Simulation summary

| Formula | Case | Functional | Remark | Removal energy at the easiest site found, with any ligands taken from the surface [eV] |
|---|---|---|---|---|
| HF-treated amorphous HfO2 (bare before treatment, 15.1 HF/nm² adsorbed) | removal of one surface atom as HfF4(g), 1.20 nm² surface cell | rev-vdW-DF2//r2SCAN+rVV10 | not checked against measurements; a rebuilt layer, which a real surface needn't reach; an upper bound; one patch of a glass that a learned potential made | 3.20 |